Calculated properties

Within GGA-PBEsol, PdAuCu2Sn4 (P2/m) (1/1 superlattice) is found to have a formation energy of -0.22 eV per atom. ordered Hf0.5Ti0.5TaNbC3 (P3m1) (2/2 superlattice) was studied in r²SCAN, where its DOS within ~0.4 eV of EF equals 0.287 states/eV per atom. HfZr2MoC2N2 (Pm) (2/2 superlattice) was studied in MACE-MPA-0 (machine-learned potential), where its formation energy equals -0.72 eV per atom. Within GGA-PBE, a sheet of TiSe2 (bilayer, 180° twist, Se on top of Ti) is found to have a DOS within ~0.2 eV of EF of 0.302 states/eV per atom. CoPtNi2Cu2 (P3m1) (1/1 superlattice) was studied in PET-OMat-S (machine-learned potential), where its formation energy equals 0.04 eV per atom. Within r²SCAN, Co6AgIr (P-6m2) (1/1 superlattice) is found to have a magnetic moment per atom of 1.49 μB/atom. A sheet of InSbSe2Te was studied in HSE06 (remark: doubtful), where its EA equals 4.87 eV. Within GGA-PBEsol, CoPtNi (Imm2) is found to have a formation energy of -0.07 eV per atom.